Relaxed structures from a DFT study of interstitial Li at the C core of the basal 90° Shockley partial in SiC (P63mc)

They can include metastable forms and reference structures, such as a clean host or a free molecule. Learned potentials proposed many of the starting structures, and made any amorphous part.

The defect in the dipole's cell (C448LiSi448, net moment 1 μB), relaxed in r2SCAN:
897
Lattice="19.5304 -20.1947 -1.4829 17.7455 20.1947 1.5496 0 0 12.3107" pbc="T T T"
C 6.957 -3.002 -0.062
C 19.102 -17.975 -0.016
Si 20.903 -17.352 -0.009
C 20.99 -15.458 0.006
C 15.693 -15.424 -0.007
Si 17.467 -14.803 0.002
Si 22.784 -14.839 0.013
C 17.503 -12.909 0.02
C 22.822 -12.932 0.031
Si 15.739 -12.274 0.017
Si 21.047 -12.294 0.029
C 10.431 -10.407 0.02
C 15.738 -10.394 0.031
C 21.056 -10.398 0.043
Si 13.964 -9.772 0.029
Si 19.276 -9.764 0.041
C 8.646 -7.941 0.002
C 13.941 -7.892 0.041
Si 10.412 -7.329 0.022
C 10.395 -5.47 0.032
C 31.805 -5.319 0.032
Si 6.911 -4.859 -0.025
Si 28.177 -4.577 0.038
C 33.723 -2.814 0.003
C 28.166 -2.603 0.004
Si 5.271 -2.285 -0.05
Si 31.958 -2.151 -0.015
Si 26.395 -12.318 0.051
C 26.402 -10.401 0.055
Si 24.622 -9.753 0.053
C 19.253 -7.867 0.056
C 24.617 -7.836 0.066
C 29.971 -7.826 0.054
Si 15.697 -7.255 0.051
Si 21.025 -7.235 0.064
Si 26.399 -7.181 0.068
C 15.645 -5.372 0.071
C 20.971 -5.343 0.083
C 26.383 -5.26 0.081
Si 12.127 -4.798 0.062
Si 17.394 -4.727 0.079
Si 22.74 -4.696 0.092
C 12.059 -2.912 0.096
C 17.28 -2.835 0.1
C 22.626 -2.803 0.121
Si 10.285 -2.366 0.112
Si 15.483 -2.216 0.102
Si 20.8 -2.189 0.112
Si 26.227 -2.077 0.132
C 15.263 -0.331 0.127
C 20.588 -0.306 0.13
Si 18.784 0.322 0.115
Si 13.43 0.28 0.162
Si 24.054 0.368 0.192
C 25.847 -0.221 0.3
C 9.843 -0.537 0.37
C 8.239 -0.551 1.087
C 29.615 -0.195 1.307
Si 7.859 -2.39 1.436
Si 31.404 0.387 1.432
Si 18.246 -17.335 1.525
C 18.333 -15.443 1.54
Si 14.836 -14.774 1.534
Si 20.116 -14.818 1.548
Si 7.765 -7.347 1.539
C 7.772 -5.493 1.522
C 4.394 -2.899 1.492
C 30.99 -2.76 1.536
Si 2.675 -2.229 1.487
Si 34.651 -2.189 1.54
Si 29.203 -2.051 1.504
C 2.855 -0.33 1.476
C 34.856 -0.294 1.507
Si 4.661 0.282 1.465
Si 36.654 0.328 1.53
C 4.924 2.175 1.475
C 31.587 2.276 1.504
Si 6.768 2.774 1.474
Si 33.361 2.882 1.521
Si 28.17 3.024 1.527
C 6.823 4.679 1.51
C 28.184 4.872 1.542
Si 29.952 5.455 1.542
Si 10.433 10.438 1.545
C 15.794 12.305 1.535
C 21.094 12.273 1.541
Si 17.578 12.924 1.534
Si 22.866 12.876 1.543
Si 12.239 12.974 1.532
C 22.891 14.743 1.528
C 17.628 14.815 1.518
Si 19.416 15.436 1.518
Si 14.09 15.482 1.511
C 19.52 17.331 1.501
Si 17.782 17.986 1.493
C 23.662 -15.478 1.555
C 14.86 -12.891 1.553
C 20.157 -12.918 1.565
C 25.494 -12.948 1.585
Si 13.094 -12.265 1.551
Si 18.387 -12.285 1.562
Si 23.717 -12.303 1.577
C 13.088 -10.398 1.564
C 18.392 -10.397 1.576
C 23.728 -10.397 1.589
Si 11.313 -9.794 1.559
Si 16.616 -9.764 1.574
Si 21.945 -9.76 1.586
Si 27.294 -9.75 1.597
C 11.297 -7.928 1.562
C 16.59 -7.874 1.588
C 21.93 -7.856 1.601
C 27.296 -7.822 1.603
Si 13.051 -7.287 1.579
Si 18.354 -7.245 1.597
Si 23.708 -7.214 1.607
Si 29.078 -7.172 1.592
C 13.013 -5.413 1.597
C 18.298 -5.357 1.615
C 23.667 -5.315 1.625
C 29.088 -5.238 1.579
Si 9.531 -4.899 1.584
Si 14.749 -4.747 1.611
Si 20.057 -4.717 1.624
Si 30.918 -4.661 1.568
Si 25.446 -4.648 1.631
C 9.541 -3.065 1.633
C 14.646 -2.855 1.636
C 19.94 -2.824 1.646
Si 12.857 -2.255 1.646
Si 18.132 -2.202 1.64
C 10.518 2.092 1.629
C 15.955 2.202 1.63
C 21.261 2.228 1.638
C 26.435 2.391 1.637
Si 12.317 2.77 1.626
Si 17.716 2.836 1.627
Si 22.997 2.876 1.641
C 12.249 4.673 1.593
C 17.628 4.725 1.604
C 22.931 4.76 1.608
Si 8.635 5.286 1.56
Si 14.033 5.332 1.594
Si 19.391 5.363 1.603
Si 24.671 5.433 1.595
C 8.643 7.218 1.554
C 14 7.239 1.574
C 19.347 7.255 1.582
C 24.65 7.303 1.577
C 29.958 7.325 1.56
Si 12.212 7.864 1.566
Si 17.566 7.877 1.576
Si 22.875 7.894 1.578
Si 28.184 7.928 1.562
C 12.21 9.777 1.55
C 17.552 9.767 1.559
C 22.859 9.765 1.563
Si 15.778 10.405 1.552
Si 21.09 10.391 1.558
Si 26.399 10.389 1.563
C 25.354 -2.749 1.667
Si 23.492 -2.159 1.665
C 12.565 -0.373 1.72
C 17.932 -0.317 1.652
C 23.228 -0.281 1.716
Si 16.119 0.309 1.655
Si 21.431 0.337 1.672
Si 10.68 0.191 1.828
Si 26.626 0.545 1.882
Si 7.467 0.204 2.761
Si 28.83 0.551 2.81
C 5.588 -0.369 2.933
Si 6.926 -4.853 3.047
C 6.996 -2.979 2.999
Si 5.311 -2.266 3.003
C 32.223 -0.263 2.986
Si 2.033 0.312 3.01
Si 34.018 0.348 3.037
C 7.687 2.103 2.983
C 2.235 2.206 3.016
C 29.011 2.397 3.045
Si 4.051 2.82 3.017
Si 30.769 2.946 3.05
Si 5.935 5.332 3.05
C 16.873 17.356 3.036
C 19.102 -17.973 3.065
Si 20.904 -17.351 3.073
C 20.989 -15.457 3.088
C 15.692 -15.423 3.071
Si 17.466 -14.802 3.08
Si 22.784 -14.84 3.098
C 17.503 -12.909 3.097
C 22.822 -12.932 3.114
Si 15.739 -12.274 3.095
Si 21.047 -12.294 3.109
Si 26.396 -12.318 3.129
C 10.432 -10.408 3.097
C 15.738 -10.395 3.109
C 21.056 -10.398 3.122
C 26.402 -10.401 3.134
Si 13.964 -9.773 3.106
Si 19.275 -9.764 3.119
Si 24.622 -9.754 3.131
C 8.648 -7.948 3.082
C 13.941 -7.895 3.117
C 19.253 -7.867 3.134
C 24.617 -7.836 3.143
C 29.971 -7.826 3.131
Si 10.418 -7.346 3.105
Si 15.697 -7.257 3.128
Si 21.025 -7.235 3.141
Si 26.399 -7.181 3.145
C 10.407 -5.497 3.12
C 15.645 -5.373 3.146
C 31.805 -5.319 3.11
Si 12.136 -4.812 3.143
Si 28.176 -4.577 3.116
C 33.72 -2.815 3.082
C 28.166 -2.603 3.082
Si 31.955 -2.151 3.063
C 34.204 2.239 3.06
Si 9.555 2.691 3.126
C 9.538 4.626 3.112
C 14.949 4.71 3.137
C 20.288 4.736 3.146
C 25.553 4.833 3.135
C 30.816 4.819 3.076
Si 11.332 5.297 3.123
Si 16.723 5.353 3.137
Si 22.041 5.381 3.142
Si 27.306 5.47 3.091
C 11.318 7.22 3.106
C 16.679 7.25 3.117
C 22.003 7.266 3.121
C 27.301 7.331 3.099
Si 9.538 7.865 3.093
Si 14.893 7.872 3.11
Si 20.227 7.881 3.118
Si 25.526 7.916 3.111
C 9.54 9.787 3.084
C 14.885 9.771 3.093
C 20.209 9.762 3.1
C 25.515 9.776 3.104
Si 13.108 10.416 3.087
Si 18.44 10.399 3.094
Si 23.74 10.384 3.101
C 13.123 12.327 3.073
C 18.452 12.292 3.076
C 23.739 12.254 3.085
Si 14.915 12.941 3.07
Si 20.228 12.908 3.076
C 14.964 14.837 3.054
C 20.272 14.793 3.06
Si 22.05 15.405 3.06
Si 16.765 15.458 3.053
C 20.971 -5.343 3.159
C 26.382 -5.26 3.159
Si 17.395 -4.728 3.155
Si 22.74 -4.697 3.169
C 12.08 -2.927 3.18
C 17.283 -2.836 3.175
C 22.626 -2.803 3.198
Si 10.312 -2.4 3.202
Si 15.486 -2.218 3.175
Si 20.801 -2.19 3.187
Si 26.226 -2.077 3.21
C 15.267 -0.332 3.197
C 20.59 -0.306 3.204
Si 13.436 0.279 3.229
Si 18.788 0.322 3.187
C 13.263 2.172 3.169
C 18.621 2.214 3.168
C 23.874 2.259 3.187
Si 15.037 2.818 3.162
Si 20.37 2.85 3.171
Si 25.576 2.972 3.174
Si 24.054 0.368 3.269
C 25.846 -0.222 3.378
C 9.895 -0.566 3.484
C 8.305 -0.556 4.179
C 29.614 -0.195 4.385
Si 7.886 -2.388 4.516
C 2.915 -0.329 4.528
Si 4.754 0.276 4.5
Si 31.402 0.387 4.51
C 4.949 2.17 4.546
Si 6.79 2.762 4.529
Si 18.244 -17.335 4.602
C 18.331 -15.443 4.618
Si 14.836 -14.774 4.612
Si 20.114 -14.818 4.627
C 14.86 -12.892 4.631
C 20.155 -12.919 4.643
Si 13.095 -12.267 4.629
Si 18.386 -12.285 4.64
C 13.09 -10.4 4.642
Si 11.315 -9.799 4.639
C 11.302 -7.937 4.645
Si 7.766 -7.348 4.615
C 7.776 -5.491 4.598
Si 30.918 -4.661 4.646
C 4.421 -2.887 4.55
C 30.989 -2.76 4.614
Si 2.695 -2.227 4.555
Si 34.651 -2.188 4.616
Si 29.203 -2.051 4.582
C 34.857 -0.294 4.581
Si 36.656 0.329 4.601
C 31.586 2.276 4.582
Si 33.36 2.883 4.599
Si 28.17 3.023 4.605
C 6.831 4.672 4.583
C 28.184 4.872 4.62
Si 8.64 5.289 4.635
Si 29.953 5.455 4.619
C 8.644 7.219 4.631
C 29.958 7.325 4.637
Si 12.214 7.867 4.642
Si 28.185 7.928 4.639
C 12.21 9.779 4.627
C 17.553 9.768 4.636
C 22.859 9.763 4.642
Si 10.433 10.439 4.621
Si 15.779 10.406 4.629
Si 21.091 10.392 4.636
Si 26.4 10.385 4.642
C 15.796 12.307 4.612
C 21.097 12.276 4.618
Si 17.579 12.926 4.612
Si 22.87 12.88 4.619
Si 12.239 12.974 4.609
C 17.631 14.817 4.595
C 22.901 14.755 4.601
Si 19.42 15.441 4.595
Si 14.089 15.482 4.589
C 19.526 17.337 4.578
Si 17.786 17.988 4.572
C 17.972 19.885 4.554
C 25.497 -12.956 4.663
Si 23.719 -12.304 4.656
C 18.391 -10.396 4.654
C 23.73 -10.397 4.667
Si 16.616 -9.764 4.651
Si 21.946 -9.761 4.664
Si 27.294 -9.749 4.675
C 16.59 -7.875 4.665
C 21.93 -7.857 4.678
C 27.296 -7.822 4.681
Si 13.055 -7.293 4.658
Si 18.354 -7.245 4.674
Si 23.708 -7.214 4.685
Si 29.078 -7.172 4.669
C 13.021 -5.421 4.677
C 18.299 -5.358 4.691
C 23.667 -5.315 4.703
C 29.088 -5.238 4.657
Si 9.54 -4.912 4.665
Si 14.756 -4.751 4.689
Si 20.058 -4.717 4.701
Si 25.446 -4.648 4.708
C 9.558 -3.082 4.717
C 14.662 -2.859 4.713
C 19.943 -2.824 4.722
C 25.353 -2.748 4.745
Si 12.879 -2.26 4.725
Si 18.137 -2.204 4.715
Si 23.491 -2.159 4.742
C 17.945 -0.318 4.723
Si 16.14 0.31 4.721
C 10.538 2.087 4.694
C 15.962 2.203 4.701
C 21.259 2.227 4.716
C 26.435 2.391 4.715
Si 12.33 2.773 4.696
Si 17.72 2.838 4.701
Si 22.996 2.876 4.719
C 12.254 4.676 4.668
C 17.63 4.726 4.68
C 22.93 4.76 4.686
Si 14.038 5.335 4.669
Si 19.392 5.364 4.679
Si 24.671 5.433 4.673
C 14.002 7.241 4.652
C 19.348 7.256 4.659
C 24.65 7.302 4.654
Si 17.567 7.878 4.653
Si 22.875 7.893 4.656
C 12.607 -0.374 4.795
C 23.226 -0.281 4.794
Si 21.429 0.336 4.75
Si 10.735 0.181 4.912
Si 26.626 0.545 4.961
Si 7.518 0.208 5.862
Si 28.829 0.551 5.889
C 5.628 -0.382 6.01
C 7.727 2.106 6.042
C 19.103 -17.976 6.138
Si 20.905 -17.357 6.144
C 15.691 -15.424 6.149
Si 6.934 -4.85 6.126
C 7.011 -2.972 6.073
Si 5.322 -2.277 6.078
Si 31.956 -2.151 6.14
C 32.225 -0.263 6.063
Si 2.043 0.308 6.06
Si 34.021 0.348 6.113
C 2.253 2.201 6.092
C 34.203 2.239 6.138
C 29.011 2.397 6.123
Si 4.083 2.797 6.1
Si 30.769 2.946 6.128
C 4.143 4.701 6.121
Si 5.945 5.321 6.126
C 13.124 12.328 6.15
Si 14.916 12.942 6.148
C 14.964 14.837 6.131
C 20.28 14.797 6.135
Si 22.061 15.411 6.132
Si 16.765 15.459 6.129
C 16.872 17.356 6.11
C 20.991 -15.461 6.163
Si 17.465 -14.803 6.158
Si 22.784 -14.84 6.171
C 17.502 -12.909 6.175
C 22.821 -12.933 6.189
Si 15.739 -12.274 6.173
Si 21.046 -12.294 6.185
Si 26.398 -12.317 6.205
C 10.433 -10.409 6.177
C 15.738 -10.395 6.187
C 21.056 -10.398 6.199
C 26.403 -10.401 6.211
Si 13.965 -9.774 6.185
Si 19.275 -9.764 6.197
Si 24.622 -9.753 6.209
C 8.649 -7.948 6.159
C 13.942 -7.895 6.198
C 19.253 -7.867 6.211
C 24.617 -7.836 6.221
C 29.971 -7.825 6.209
Si 10.42 -7.348 6.186
Si 15.698 -7.258 6.207
Si 21.025 -7.235 6.219
Si 26.399 -7.18 6.223
C 10.413 -5.499 6.203
C 15.649 -5.375 6.225
C 20.971 -5.343 6.238
C 26.382 -5.26 6.237
C 31.805 -5.318 6.188
Si 12.145 -4.818 6.221
Si 17.398 -4.73 6.234
Si 22.74 -4.697 6.247
Si 28.176 -4.577 6.194
C 33.721 -2.814 6.159
C 28.166 -2.603 6.16
C 13.287 2.179 6.237
C 18.619 2.213 6.247
Si 9.595 2.704 6.19
Si 15.051 2.826 6.235
Si 20.369 2.85 6.249
C 9.55 4.634 6.186
C 14.958 4.716 6.213
C 20.287 4.736 6.224
C 25.552 4.834 6.213
C 30.816 4.819 6.154
Si 11.344 5.306 6.198
Si 16.728 5.356 6.213
Si 22.04 5.381 6.22
Si 27.307 5.47 6.169
C 11.322 7.227 6.183
C 16.682 7.253 6.194
C 22.003 7.266 6.199
C 27.301 7.331 6.177
Si 9.541 7.869 6.169
Si 14.897 7.876 6.187
Si 20.227 7.881 6.195
Si 25.526 7.915 6.189
C 9.541 9.79 6.161
C 14.886 9.773 6.17
C 20.21 9.763 6.178
C 25.515 9.774 6.183
Si 13.109 10.418 6.163
Si 18.44 10.4 6.172
Si 23.741 10.384 6.177
C 18.454 12.294 6.153
C 23.74 12.255 6.16
Si 20.231 12.911 6.153
C 12.104 -2.938 6.256
C 17.293 -2.838 6.253
C 22.626 -2.803 6.276
Si 10.344 -2.411 6.275
Si 15.503 -2.22 6.252
Si 20.8 -2.19 6.266
Si 26.226 -2.077 6.287
C 15.313 -0.333 6.261
C 20.588 -0.306 6.284
Si 13.513 0.286 6.278
Si 18.785 0.321 6.267
Si 24.052 0.368 6.347
C 23.874 2.259 6.265
Si 25.575 2.972 6.251
C 9.985 -0.577 6.54
C 25.845 -0.222 6.456
C 8.452 -0.548 7.227
C 29.615 -0.195 7.463
C 4.401 -2.916 7.606
Si 7.89 -2.373 7.596
Si 2.686 -2.238 7.621
C 2.876 -0.342 7.58
Si 4.717 0.206 7.566
Si 31.403 0.387 7.588
C 4.996 2.134 7.646
Si 6.877 2.763 7.586
C 19.527 17.335 7.64
Si 17.789 17.987 7.64
C 17.978 19.884 7.615
Si 18.245 -17.337 7.677
C 18.332 -15.445 7.694
Si 14.836 -14.775 7.69
Si 20.115 -14.819 7.702
C 25.498 -12.956 7.737
C 14.86 -12.891 7.708
C 20.155 -12.92 7.72
Si 13.094 -12.266 7.707
Si 18.387 -12.286 7.717
Si 23.719 -12.304 7.731
C 13.09 -10.399 7.721
C 18.392 -10.397 7.732
C 23.73 -10.398 7.743
Si 11.314 -9.796 7.719
Si 16.616 -9.764 7.73
Si 21.946 -9.761 7.742
C 11.301 -7.932 7.729
C 16.59 -7.875 7.745
Si 7.767 -7.347 7.692
Si 13.055 -7.29 7.74
Si 29.078 -7.172 7.747
C 7.779 -5.494 7.673
C 29.088 -5.238 7.735
Si 9.54 -4.903 7.743
Si 30.918 -4.661 7.723
C 30.99 -2.76 7.692
Si 34.655 -2.189 7.691
Si 29.203 -2.051 7.66
C 34.863 -0.295 7.655
Si 36.665 0.326 7.672
C 31.586 2.276 7.66
Si 33.359 2.882 7.677
Si 28.17 3.023 7.683
C 6.853 4.664 7.665
C 12.271 4.694 7.744
C 28.184 4.872 7.698
Si 8.658 5.3 7.71
Si 14.049 5.344 7.746
Si 29.952 5.455 7.697
C 8.648 7.225 7.708
C 14.008 7.248 7.728
C 19.348 7.256 7.737
C 24.65 7.302 7.733
C 29.959 7.324 7.715
Si 12.219 7.873 7.719
Si 17.568 7.879 7.731
Si 22.875 7.893 7.734
Si 28.185 7.927 7.718
C 12.212 9.783 7.704
C 17.553 9.768 7.713
C 22.86 9.764 7.719
Si 10.434 10.44 7.699
Si 15.779 10.406 7.707
Si 21.091 10.393 7.714
Si 26.4 10.384 7.72
C 15.796 12.307 7.689
C 21.099 12.277 7.695
Si 17.579 12.925 7.689
Si 22.872 12.881 7.694
Si 12.239 12.974 7.686
C 17.631 14.816 7.67
C 22.907 14.754 7.673
Si 19.42 15.44 7.667
Si 14.089 15.482 7.666
Si 27.295 -9.749 7.752
C 21.93 -7.856 7.756
C 27.296 -7.822 7.758
Si 18.355 -7.245 7.753
Si 23.708 -7.214 7.762
C 13.022 -5.416 7.761
C 18.299 -5.358 7.771
C 23.667 -5.315 7.781
Si 14.76 -4.752 7.768
Si 20.058 -4.717 7.78
Si 25.445 -4.648 7.786
C 9.559 -3.075 7.784
C 14.675 -2.862 7.792
C 19.942 -2.824 7.802
C 25.353 -2.748 7.823
Si 12.902 -2.26 7.795
Si 18.136 -2.204 7.797
Si 23.491 -2.159 7.82
C 12.728 -0.37 7.822
C 17.94 -0.318 7.809
Si 16.133 0.309 7.811
Si 21.427 0.336 7.829
C 10.589 2.117 7.75
C 15.957 2.203 7.785
C 21.258 2.227 7.794
C 26.435 2.391 7.793
Si 12.362 2.798 7.765
Si 17.718 2.837 7.782
Si 22.995 2.876 7.797
C 17.629 4.726 7.758
C 22.93 4.76 7.764
Si 19.392 5.364 7.758
Si 24.671 5.433 7.751
C 23.225 -0.281 7.872
Si 10.952 0.219 7.883
Si 26.626 0.545 8.038
Si 8.41 0.172 9.026
Si 28.83 0.551 8.967
C 6.971 -2.983 9.125
C 5.295 -0.503 9.148
C 32.227 -0.263 9.14
Si 2.042 0.297 9.143
C 7.862 2.112 9.14
C 19.103 -17.977 9.215
Si 20.903 -17.358 9.221
C 20.991 -15.462 9.238
C 15.692 -15.424 9.226
Si 17.466 -14.804 9.235
Si 22.784 -14.839 9.246
C 8.648 -7.941 9.238
Si 6.921 -4.848 9.19
C 33.723 -2.815 9.236
C 28.166 -2.603 9.237
Si 5.254 -2.312 9.162
Si 31.958 -2.151 9.217
Si 34.024 0.347 9.189
Li 6.131 1.176 9.226
C 2.247 2.194 9.162
C 34.204 2.238 9.214
C 29.011 2.397 9.201
Si 4.059 2.81 9.165
Si 30.769 2.946 9.206
C 4.141 4.706 9.189
C 30.815 4.819 9.232
Si 5.946 5.321 9.198
Si 27.306 5.47 9.247
Si 9.545 7.871 9.248
C 9.542 9.791 9.239
C 14.886 9.773 9.249
Si 13.109 10.418 9.243
Si 18.439 10.399 9.25
C 13.124 12.328 9.228
C 18.452 12.292 9.231
C 23.74 12.257 9.239
Si 14.916 12.942 9.225
Si 20.228 12.907 9.23
C 14.966 14.837 9.208
C 20.273 14.791 9.209
Si 22.052 15.4 9.2
Si 16.767 15.458 9.206
C 16.877 17.356 9.184
C 17.503 -12.91 9.253
C 22.821 -12.932 9.265
Si 15.739 -12.274 9.251
Si 21.046 -12.294 9.262
Si 26.397 -12.318 9.282
C 10.431 -10.408 9.255
C 15.738 -10.395 9.265
C 21.056 -10.398 9.276
C 26.403 -10.401 9.287
Si 13.965 -9.773 9.263
Si 19.276 -9.764 9.275
Si 24.622 -9.753 9.286
C 13.942 -7.894 9.277
C 19.253 -7.867 9.29
C 24.617 -7.836 9.299
C 29.971 -7.826 9.287
Si 10.417 -7.335 9.267
Si 15.698 -7.257 9.286
Si 21.025 -7.235 9.297
Si 26.399 -7.181 9.301
C 10.405 -5.48 9.286
C 15.648 -5.374 9.306
C 20.971 -5.343 9.316
C 26.382 -5.26 9.314
C 31.806 -5.318 9.265
Si 12.134 -4.795 9.296
Si 17.397 -4.729 9.314
Si 22.74 -4.696 9.325
Si 28.177 -4.577 9.272
C 12.08 -2.907 9.326
C 17.288 -2.836 9.335
Si 10.319 -2.326 9.315
Si 15.494 -2.218 9.338
Si 20.8 -2.19 9.345
Si 18.784 0.321 9.349
C 13.269 2.178 9.329
C 18.618 2.214 9.327
C 23.874 2.259 9.342
Si 9.653 2.761 9.269
Si 15.042 2.822 9.321
Si 20.368 2.85 9.328
Si 25.575 2.972 9.329
C 9.577 4.667 9.261
C 14.954 4.714 9.294
C 20.287 4.736 9.302
C 25.552 4.833 9.291
Si 11.36 5.323 9.277
Si 16.726 5.354 9.293
Si 22.04 5.381 9.298
C 11.33 7.236 9.26
C 16.682 7.252 9.273
C 22.003 7.266 9.277
C 27.301 7.331 9.255
Si 14.897 7.876 9.267
Si 20.227 7.881 9.273
Si 25.525 7.916 9.268
C 20.21 9.763 9.255
C 25.515 9.777 9.261
Si 23.741 10.386 9.255
C 22.626 -2.803 9.354
Si 26.226 -2.077 9.365
C 10.153 -0.429 9.393
C 15.287 -0.332 9.363
C 20.587 -0.306 9.364
Si 13.47 0.283 9.391
Si 24.053 0.368 9.425
C 25.845 -0.222 9.533
C 7.616 -0.541 10.47
C 29.617 -0.195 10.54
C 4.389 -2.922 10.726
Si 7.759 -2.36 10.688
Si 2.669 -2.244 10.717
Si 29.204 -2.051 10.737
C 2.813 -0.346 10.715
C 34.862 -0.295 10.734
Si 4.614 0.189 10.706
Si 31.405 0.386 10.665
C 4.971 2.134 10.683
C 31.587 2.276 10.737
Si 6.862 2.793 10.735
C 6.847 4.681 10.734
C 17.63 14.816 10.748
Si 19.42 15.436 10.746
Si 14.09 15.482 10.743
C 19.529 17.331 10.721
Si 17.79 17.985 10.718
C 17.978 19.882 10.694
Si 18.245 -17.337 10.755
C 18.333 -15.445 10.772
Si 14.836 -14.774 10.768
Si 20.115 -14.819 10.779
C 25.496 -12.951 10.814
C 14.86 -12.891 10.786
C 20.156 -12.92 10.797
Si 13.094 -12.266 10.785
Si 18.387 -12.286 10.795
Si 23.718 -12.302 10.808
C 13.089 -10.398 10.798
C 18.392 -10.397 10.809
C 23.729 -10.396 10.821
Si 11.314 -9.794 10.795
Si 16.616 -9.764 10.807
Si 21.945 -9.76 10.819
Si 27.294 -9.75 10.83
C 11.3 -7.93 10.802
C 16.591 -7.875 10.823
C 21.93 -7.856 10.834
C 27.296 -7.822 10.836
Si 7.766 -7.334 10.769
Si 13.052 -7.284 10.815
Si 18.355 -7.245 10.831
Si 23.708 -7.214 10.84
Si 29.078 -7.172 10.825
C 7.769 -5.473 10.751
C 13.014 -5.408 10.834
C 18.299 -5.357 10.85
C 29.089 -5.238 10.812
Si 9.52 -4.848 10.805
Si 14.751 -4.746 10.846
Si 30.919 -4.661 10.801
C 9.503 -2.975 10.836
C 30.991 -2.76 10.769
Si 34.654 -2.189 10.77
Si 36.663 0.325 10.753
Si 33.361 2.882 10.754
Si 28.17 3.024 10.76
C 12.259 4.683 10.826
C 17.628 4.726 10.837
C 22.93 4.76 10.841
C 28.184 4.872 10.776
Si 8.657 5.299 10.79
Si 14.041 5.337 10.828
Si 19.391 5.364 10.836
Si 24.671 5.433 10.828
Si 29.952 5.455 10.775
C 8.648 7.224 10.786
C 14.004 7.243 10.807
C 19.347 7.255 10.815
C 24.649 7.303 10.81
C 29.958 7.325 10.793
Si 12.217 7.871 10.801
Si 17.567 7.877 10.81
Si 22.875 7.894 10.812
Si 28.184 7.928 10.795
C 12.211 9.781 10.785
C 17.552 9.767 10.791
C 22.86 9.766 10.797
Si 10.434 10.44 10.778
Si 15.778 10.406 10.786
Si 21.09 10.392 10.792
Si 26.4 10.389 10.799
C 15.795 12.306 10.768
C 21.096 12.276 10.773
Si 17.578 12.924 10.766
Si 22.868 12.883 10.773
Si 12.239 12.974 10.765
C 22.894 14.755 10.753
C 23.667 -5.315 10.859
Si 20.057 -4.717 10.858
Si 25.446 -4.648 10.864
C 14.651 -2.854 10.871
C 19.941 -2.824 10.881
C 25.353 -2.748 10.901
Si 12.864 -2.249 10.88
Si 18.134 -2.203 10.876
Si 23.491 -2.159 10.898
C 17.936 -0.317 10.89
C 23.226 -0.281 10.95
Si 16.125 0.31 10.897
Si 21.428 0.336 10.907
C 10.537 2.12 10.863
C 15.954 2.203 10.866
C 21.259 2.228 10.872
C 26.435 2.391 10.87
Si 12.333 2.78 10.863
Si 17.716 2.837 10.861
Si 22.996 2.876 10.874
C 12.586 -0.368 10.953
Si 10.704 0.217 11.013
Si 26.626 0.545 11.115
Si 28.831 0.551 12.043
Si 7.244 0.214 12.069
C 32.227 -0.263 12.218
Si 2.007 0.306 12.25
C 2.242 2.199 12.24
Si 4.069 2.802 12.237
C 5.438 -0.385 12.253
Si 34.024 0.347 12.268
C 7.669 2.103 12.254
C 34.205 2.238 12.292
C 29.011 2.397 12.278
Si 30.769 2.946 12.283
C 9.536 4.623 12.346
C 4.139 4.705 12.259
C 30.816 4.819 12.309
Si 5.94 5.329 12.281
Si 27.306 5.471 12.325
C 11.319 7.221 12.338
C 27.3 7.331 12.332
Si 9.54 7.868 12.328
Si 14.894 7.873 12.345
Si 25.525 7.917 12.345
C 9.541 9.788 12.317
C 14.885 9.771 12.327
C 20.209 9.762 12.333
C 25.515 9.778 12.338
Si 13.108 10.417 12.321
Si 18.439 10.398 12.327
Si 23.741 10.388 12.333
C 13.124 12.328 12.306
C 18.45 12.29 12.309
C 23.74 12.261 12.317
Si 14.916 12.942 12.304
Si 20.226 12.906 12.309
C 14.965 14.837 12.286
C 20.268 14.788 12.292
Si 22.047 15.395 12.296
Si 16.766 15.458 12.284
C 16.876 17.356 12.264
C 13.262 2.175 12.411
C 18.619 2.214 12.404
C 23.875 2.259 12.42
Si 9.552 2.682 12.369
Si 15.036 2.819 12.4
Si 20.369 2.85 12.405
Si 25.576 2.972 12.407
C 14.95 4.711 12.372
C 20.287 4.736 12.379
C 25.553 4.834 12.368
Si 11.334 5.297 12.357
Si 16.723 5.353 12.371
Si 22.04 5.381 12.376
C 16.68 7.25 12.351
C 22.003 7.266 12.354
Si 20.226 7.88 12.351
C 17.956 19.883 13.789
